{"compound": "Ca2Si3S", "space_group": "R-3m", "system": "compare: mixture", "method": "DFT (LDA)", "volume in LDA [Å³ per atom]": 21.08, "formation energy in LDA [eV per atom]": -0.970}
{"compound": "orthorhombic B3NiTi2", "space_group": "Cmcm", "system": "compare: mixture", "method": "DFT (LDA)", "volume in LDA [Å³ per atom]": 9.06, "formation energy in LDA [eV per atom]": -0.953}
{"compound": "chalcopyrite BeCN2", "system": "compare: structure", "method": "DFT (LDA)", "volume in LDA [Å³ per atom]": 5.93, "formation energy in LDA [eV per atom]": -0.747}
{"compound": "tetragonal Co8Pd", "space_group": "I4/mmm", "system": "compare: mixture", "method": "DFT (LDA)", "volume in LDA [Å³ per atom]": 10.60, "formation energy in LDA [eV per atom]": 0.056, "largest moment on an atom in LDA [μB]": 1.65}
{"compound": "rock-salt HfC", "space_group": "Fm-3m", "system": "compare: elements", "method": "DFT (LDA)", "volume in LDA [Å³ per atom]": 11.95, "formation energy in LDA [eV per atom]": -1.018, "expt.": "formation enthalpy = -52.3 kcal/mol (298 K)"}
{"compound": "hexagonal BBe3Ni2", "space_group": "P63/mmc", "system": "compare: mixture", "method": "DFT (LDA)", "volume in LDA [Å³ per atom]": 7.48, "formation energy in LDA [eV per atom]": -0.340}
{"compound": "LaYCo2Ni6B2", "space_group": "P6/mmm", "system": "compare: mixture", "method": "DFT (LDA)", "volume in LDA [Å³ per atom]": 11.86, "formation energy in LDA [eV per atom]": -0.411, "largest moment on an atom in LDA [μB]": 1.04}